Calculated properties

DFT (PBE) gives ordered Si₀.₅Ge₀.₂₅Sn₀.₂₅ [P3m1] a density of electronic states g(E) within roughly 0.2 eV on either side of the Fermi level of 0.112 states/eV per atom.